Computed values

Calculations on a neutral missing Ga atom (next to 4 Ga and 7 Ti) in monoclinic Ti3CuGa3 (C2/m) (42-atom cell, from the pure elements) with MACE-MPA-0 (machine-learned potential) yield an E_form of 2.13 eV. Calculations on the (10-10) trigonal Sc3NiAu2 surface (P-3m1) (8.0 Å film) with DFT (r2SCAN) yield a vacuum work function of 3.42 eV. Calculations on Hg substituting for Ga in Nb4InGaB2 (P-6m2) (1 in 4) with PET-OMat-S (machine-learned potential) yield a substitution energy E_sub of 1.16 eV. With hybrid DFT (HSE06), we obtain for a neutral missing Co atom in tetragonal TaCo2Cu (P4/mmm) (32-atom cell) a N(E) within ~0.4 eV of E_F of 0.287 states/eV per atom.